When Bi1 Fe2 Na1 O6 (space group R3) is calculated with SevenNet-0 (machine-learned potential) (remark: doubtful: it relaxed to a cell whose proportions differ from the given one's by over 8%), the isotropic shear modulus μ (Hill approximation) is 42.82 GPa, the aggregate Young's modulus Y (VRH) is 113.8 GPa, the C11 is 192.3 GPa, the C12 is 105.9 GPa, the C13 is 68.59 GPa and the C33 is 147.7 GPa.
We ran GGA-PBEsol on CdZn3Pb2O8 (space group R-3m) and found that its isotropic shear modulus μ (Hill approximation) is 33.66 GPa, its aggregate Young's modulus Y (VRH) is 93.61 GPa, its C11 is 199.8 GPa, its C12 is 116.3 GPa, its C13 is 106.5 GPa and its C33 is 223.4 GPa.
When K1 Lu1 O2 (space group P6_3/mmc) is calculated with MACE-MPA-0 (machine-learned potential), the isotropic shear modulus μ (Hill approximation) is 51.04 GPa, the aggregate Young's modulus Y (VRH) is 127.9 GPa, the C11 is 190.6 GPa, the C12 is 54.56 GPa, the C13 is 31.28 GPa and the C33 is 167.2 GPa.
When BaSiF (space group R-3m) is calculated with SevenNet-l3i5 (machine-learned potential), the isotropic shear modulus μ (Hill approximation) is 13.16 GPa, the aggregate Young's modulus Y (VRH) is 35.69 GPa, the Poisson's ratio (Voigt–Reuss–Hill average) is 0.355, the isotropic aggregate VP is 3.685 km/s, the transverse sound velocity vt of the polycrystalline aggregate is 1.745 km/s and the elastic Debye temperature θD is 203.7 K.
We ran PET-OMat-S (machine-learned potential) on Cd1 Ir2 Y2 (space group Immm) and found that its isotropic shear modulus μ (Hill approximation) is 32.83 GPa, its aggregate Young's modulus Y (VRH) is 89.51 GPa, its Poisson's ratio (Voigt–Reuss–Hill average) is 0.363, its isotropic aggregate VP is 3.842 km/s, its transverse sound velocity vt of the polycrystalline aggregate is 1.781 km/s and its elastic Debye temperature θD is 214.3 K.
When As1 In6 P2 Sb3 (space group P3m1) is calculated with GGA-PBEsol, the isotropic shear modulus μ (Hill approximation) is 23.52 GPa, the aggregate Young's modulus Y (VRH) is 61.02 GPa, the C11 is 83.48 GPa, the C12 is 35.91 GPa, the C13 is 28.10 GPa and the C33 is 100.4 GPa.
When ScPb2TaO6 (space group Amm2) is calculated with PET-MAD-S 1.6+D3(BJ) (machine-learned potential), the isotropic shear modulus μ (Hill approximation) is 55.31 GPa, the aggregate Young's modulus Y (VRH) is 143.8 GPa, the Poisson's ratio (Voigt–Reuss–Hill average) is 0.299, the isotropic aggregate VP is 4.643 km/s, the transverse sound velocity vt of the polycrystalline aggregate is 2.484 km/s and the elastic Debye temperature θD is 345.7 K.
When Al1 Ga1 P1 Sb1 (space group Pmm2) is calculated with GGA-PBEsol, the isotropic shear modulus μ (Hill approximation) is 37.23 GPa, the aggregate Young's modulus Y (VRH) is 94.05 GPa, the Poisson's ratio (Voigt–Reuss–Hill average) is 0.263, the empirical Vickers hardness estimate is 5.621 GPa and the isotropic aggregate VP is 5.216 km/s.
When Br6 Hg1 In1 Rb1 (space group P312) is calculated with GGA-PBEsol, the isotropic shear modulus μ (Hill approximation) is 4.10 GPa, the aggregate Young's modulus Y (VRH) is 11.13 GPa, the C11 is 26.52 GPa, the C12 is 15.80 GPa and the C13 is 9.59 GPa.
In the lab, CuGaTe2 (I-42d) shows a Young's modulus of 60.4 GPa (chalcopyrite, ultrasound). We ran r2SCAN meta-GGA on chalcopyrite CuGaTe2 and found that its isotropic shear modulus μ (Hill approximation) is 28.00 GPa, its aggregate Young's modulus Y (VRH) is 71.70 GPa, its C11 is 78.83 GPa, its C12 is 42.52 GPa, its C13 is 42.29 GPa and its C33 is 77.63 GPa.
We ran vdW-DF-cx on Na3H2F (space group P-3m1) and found that its isotropic shear modulus μ (Hill approximation) is 23.70 GPa, its aggregate Young's modulus Y (VRH) is 55.84 GPa, its C11 is 61.29 GPa, its C12 is 12.74 GPa and its C13 is 12.90 GPa.
We ran PET-OMat-S+D3(BJ) (machine-learned potential) on Ga1 Ge1 Li1 S3 Se1 (space group P1) and found that its isotropic shear modulus μ (Hill approximation) is 17.66 GPa, its aggregate Young's modulus Y (VRH) is 44.74 GPa, its Poisson's ratio (Voigt–Reuss–Hill average) is 0.267, its isotropic aggregate VP is 3.976 km/s, its transverse sound velocity vt of the polycrystalline aggregate is 2.243 km/s and its elastic Debye temperature θD is 265.4 K.
We ran PET-MAD-S 1.6 (machine-learned potential) on Cu1 Sn1 Sr1 (space group P6_3/mmc) and found that its isotropic shear modulus μ (Hill approximation) is 17.51 GPa, its aggregate Young's modulus Y (VRH) is 46.32 GPa, its C11 is 76.01 GPa, its C12 is 50.97 GPa, its C13 is 28.82 GPa and its C33 is 47.31 GPa.
When C2 Cu1 Na1 (space group P4/mmm) is calculated with MACE-MPA-0 (machine-learned potential), the isotropic shear modulus μ (Hill approximation) is 22.21 GPa, the aggregate Young's modulus Y (VRH) is 56.55 GPa, the C11 is 42.27 GPa, the C12 is 7.38 GPa, the C13 is 8.33 GPa and the C33 is 398.5 GPa.
We ran GGA-PBEsol on Be2 Se4 Te1 Zn3 (space group Imm2) and found that its isotropic shear modulus μ (Hill approximation) is 34.18 GPa, its aggregate Young's modulus Y (VRH) is 87.54 GPa, its Poisson's ratio (Voigt–Reuss–Hill average) is 0.281, its isotropic aggregate VP is 4.658 km/s and its transverse sound velocity vt of the polycrystalline aggregate is 2.571 km/s.
We ran r2SCAN meta-GGA on Ca2 Mg1 N1 Sb1 (space group P4/mmm) and found that its isotropic shear modulus μ (Hill approximation) is 56.61 GPa, its aggregate Young's modulus Y (VRH) is 133.0 GPa, its C11 is 139.3 GPa, its C12 is 17.24 GPa, its C13 is 40.64 GPa and its C33 is 140.0 GPa.
We ran GGA-PBEsol on Mg1 Pb2 Se4 Sn1 (space group C2/m) and found that its isotropic shear modulus μ (Hill approximation) is 28.44 GPa, its aggregate Young's modulus Y (VRH) is 72.83 GPa, its Poisson's ratio (Voigt–Reuss–Hill average) is 0.281, its isotropic aggregate VP is 3.653 km/s and its transverse sound velocity vt of the polycrystalline aggregate is 2.017 km/s.
When Al2 Cd2 O5 (space group R3m) is calculated with GGA-PBEsol, the isotropic shear modulus μ (Hill approximation) is 34.51 GPa, the aggregate Young's modulus Y (VRH) is 96.31 GPa, the C11 is 189.1 GPa, the C12 is 133.6 GPa and the C13 is 108.3 GPa.
When Bi1 Pb2 Sr1 (space group P4/mmm) is calculated with PET-MAD-S 1.6 (machine-learned potential), the isotropic shear modulus μ (Hill approximation) is 14.02 GPa, the aggregate Young's modulus Y (VRH) is 37.56 GPa, the C11 is 52.64 GPa, the C12 is 32.46 GPa, the C13 is 32.38 GPa and the C33 is 51.17 GPa.
When Ge6 S3 Sn1 Te4 (space group Cm) is calculated with PET-MAD-S 1.6 (machine-learned potential) (remark: doubtful: it relaxed to a cell whose proportions differ from the given one's by over 8%), the isotropic shear modulus μ (Hill approximation) is 10.43 GPa, the aggregate Young's modulus Y (VRH) is 26.36 GPa, the Poisson's ratio (Voigt–Reuss–Hill average) is 0.264, the isotropic aggregate VP is 2.538 km/s, the transverse sound velocity vt of the polycrystalline aggregate is 1.438 km/s and the elastic Debye temperature θD is 158.1 K.
We ran MACE-MPA-0 (machine-learned potential) on HfZrPtN (space group P-6m2) and found that its isotropic shear modulus μ (Hill approximation) is 52.94 GPa, its aggregate Young's modulus Y (VRH) is 142.9 GPa, its C11 is 209.7 GPa, its C12 is 111.3 GPa, its C13 is 137.2 GPa and its C33 is 246.1 GPa.
We ran MACE-MPA-0 (machine-learned potential) on Y2RuMg (space group P4/mmm) and found that its isotropic shear modulus μ (Hill approximation) is 26.14 GPa, its aggregate Young's modulus Y (VRH) is 64.67 GPa, its C11 is 106.2 GPa, its C12 is 28.27 GPa, its C13 is 29.95 GPa and its C33 is 35.60 GPa.
We ran SevenNet-0 (machine-learned potential) on Mn3 V8 W1 (space group P-4m2) and found that its isotropic shear modulus μ (Hill approximation) is 48.52 GPa, its aggregate Young's modulus Y (VRH) is 131.6 GPa, its maximum zone-centre vibrational frequency of the computational cell is 279.8 1/cm, its alloy formation enthalpy from the Fd-3m parent compounds WV2 and MnV2 is -2.286 meV/atom, its Poisson's ratio (Voigt–Reuss–Hill average) is 0.356 and its isotropic aggregate VP is 5.250 km/s.
When Ir1 K1 S2 (space group R3m) is calculated with PET-OMAD-S+D3(BJ) (machine-learned potential), the isotropic shear modulus μ (Hill approximation) is 41.95 GPa, the aggregate Young's modulus Y (VRH) is 107.7 GPa, the C11 is 166.2 GPa, the C12 is 72.72 GPa, the C13 is 47.35 GPa and the C33 is 105.6 GPa.